optB88-vdW gives the (100) surface of SrPd2InSi [P4/nmm] (4.3 Å film) (remark: doubtful) an average DOS within approximately ±0.2 eV of the Fermi level of 0.497 states/eV per atom.

r²SCAN gives a neutral Ga-on-As antisite defect (site 2 of 2) in Ga3Al3P4As2 [Cm] (36-atom cell) (remark: doubtful: the moment doesn't fit the electron count, so bands are partly filled on this k-mesh) a theoretical largest Eg near the Fermi energy of 0.771 eV and a theoretical electronic gap between occupied and empty levels of 0.000 eV.

PBEsol gives the (11-20) surface of LiBC [P63/mmc] (5.5 Å film) an E_vac − E_CBM of 3.39 eV.

HSE06 gives a neutral missing Ga atom (site 4 of 5) in Ga5N2P3 [Cm] (30-atom cell) (remark: doubtful: the moment doesn't fit the electron count, so bands are partly filled on this k-mesh) a theoretical largest Eg near the Fermi energy of 0.410 eV, a theoretical electronic gap between occupied and empty levels of 0.000 eV, a net spin magnetisation per cell of 2 μB and a largest local magnetic moment (spin contribution) of 0.586 μB.

r²SCAN+D3(BJ) predicts that a sheet of MoReS3Te [Pm] (2 layers) (remark: doubtful) has a work function Φ of 3.87 eV.

HSE06 gives the intermetallic Y2Rh2Au(100) surface [P4/mbm] (3.6 Å film) a theoretical band gap of 0.00 eV.

HSE06 predicts that a Ga-on-Al substitution (site 3 of 3) in intermetallic RuNi4Al5 [P4/mmm] (1 in 20) has an average DOS within approximately ±0.4 eV of the Fermi level of 0.296 states/eV per atom.

HSE06 predicts that a neutral Te-on-Cd antisite defect (site 2 of 4) in Cd4Hg2S3Te3 [P1] (24-atom cell) has a theoretical electronic gap between occupied and empty levels of 0.182 eV, a net spin magnetisation per cell of 0.000 μB and a largest local magnetic moment (spin contribution) of 0.000 μB.

SCAN+rVV10 predicts that intermetallic Tm2Au2In [P4/mbm] has a net spin moment of 0.67 μB/atom.

PBEsol+DMFT gives a two-dimensional (2D) nanosheet of FGT [P6_3/mmc] (1 layer) a largest local d moment surviving at long times in the paramagnet of 1.883 μB, a highest instantaneous on-site magnetic moment of the d electrons of 2.382 μB and an effective mass enhancement of 3.486.

HSE06 predicts that a thin (100)-oriented layer of Ni3Ge (nickel germanide) (about 9 Å thick, with Cu for the outermost Ni) (remark: doubtful) has an average DOS within approximately ±0.2 eV of the Fermi level of 0.399 states/eV per atom.

revTPSS predicts that Ba2Sr2Au2O [I4/mmm] has an average DOS within approximately ±0.4 eV of the Fermi level of 0.638 states/eV per atom.

r²SCAN predicts that Mg3BeGe4P8 [C2] has a formation enthalpy of -0.34 eV atom⁻¹.

PBEsol predicts that barium oxide [F-43m] has a unit cell dimension a of 5.895 angstrom, a ρ_calc of 4.972 g/cm³, a nearest-neighbor distance averaged over all atoms of 2.553 angstrom and a mean O–neighbor distance (4 nearest neighbors) of 2.553 angstrom. Experiment gives BaO (halite, Fm-3m) a density of 6.09 g/cm³ (calculated from molar volume).

HISS+SOC predicts that the lanthanum scandate(001) surface [P2_1/m] (19.2 Å film) (remark: doubtful: it includes the strain energy of another functional's geometry) has a surface energy σ of 0.68 J m-2.

r²SCAN+rVV10 gives a two-dimensional (2D) nanosheet of ordered Sb2Se0.5Te2.5 an E_vac − E_CBM of 4.25 eV.

HSE06 gives a two-dimensional (2D) nanosheet of cobalt(II) selenide a theoretical electronic gap between occupied and empty levels of 0.000 eV.

r²SCAN+D3(BJ) predicts that SbAs3Te6 [P2_1/m] has a theoretical largest Eg near the Fermi energy of 0.444 eV and a theoretical electronic gap between occupied and empty levels of 0.444 eV.

SCAN+rVV10 gives Ni6ZnGa8 [R-3] an average DOS within approximately ±0.4 eV of the Fermi level of 0.297 states/eV per atom.

HISS predicts that the (10-10) surface of CsCaI3 [R-3c] (10.0 Å film) has a valence band maximum below the vacuum level of 7.10 eV.

PBEsol predicts that the intermetallic Au2CuZn4(0001) surface [R-3m] (20.4 Å film) has an average DOS within approximately ±0.2 eV of the Fermi level of 0.262 states/eV per atom.

r²SCAN+SOC predicts that BeHgS2 (beryllium mercury sulfide) [Pmn2_1] (remark: doubtful: it includes the strain energy of another functional's geometry) has a formation enthalpy of -0.68 eV atom⁻¹.

HSE06 predicts that the (100) surface plane of YScSb (yttrium scandium antimonide) [P4/nmm] (4.3 Å film) has a theoretical band gap of 0.00 eV.

r²SCAN predicts that La3CoGa3Ge2 (lanthanum cobalt gallium germanide) [P-62m] has a cell volume per atom of 22.1 Å^3/atom.

LDA gives the Ag2GeTe3(010) surface [Imm2] (13.1 Å film) (remark: doubtful: it includes the strain energy of another functional's geometry) a surface energy σ of 0.30 J m-2.

r²SCAN-L gives intermetallic KTl [P6_3/mmc] (remark: doubtful: it includes the strain energy of another functional's geometry) a formation enthalpy of -0.09 eV atom⁻¹. Experiment gives KTl (Cmce) a formation enthalpy of -13.5 kcal/mol (298 K).

r²SCAN gives the intermetallic Sr4In2Ga(10-11) surface [R-3m] (4.8 Å film) a surface energy σ of 0.62 J m-2.

DD-r²SCANH predicts that an Al-on-Sc substitution (site 1 of 2) in Y3ScO6 (yttrium scandium oxide) [R-3] (1 in 4) has a theoretical largest Eg near the Fermi energy of 7.309 eV and a theoretical electronic gap between occupied and empty levels of 7.309 eV.

r²SCAN gives a N-on-O substitution in Ba2TiMoO6 (barium titanium molybdenum oxide) [I4/mmm] (1 in 18) an average DOS within approximately ±0.4 eV of the Fermi level of 0.317 states/eV per atom.

HSE06 predicts that the (010) surface of InSb3Se6 [P21/m] (4.1 Å film) has a valence band maximum below the vacuum level of 5.50 eV.

PBEsol predicts that a neutral missing Nd atom in intermetallic NdTl3 [Pm-3m] (32-atom cell) has an average outward relaxation of the first-neighbor shell around the defect of -0.076 angstrom and a largest displacement of a host atom of 0.076 angstrom.

PBEsol+U gives LiCd2GaSe4 (lithium cadmium gallium selenide) [I-42m] a cell volume per atom of 25.6 Å^3/atom.